Calculations on a (100)-oriented surface of orthorhombic ordered Ba0.5Ca0.5TiO3 (Amm2) with r²SCAN yield an IP of 4.6 eV.

With r²SCAN+rVV10, we obtain for a (010)-oriented surface of Sillén X1 phase BaBiO2Br an IP of 6.3 eV.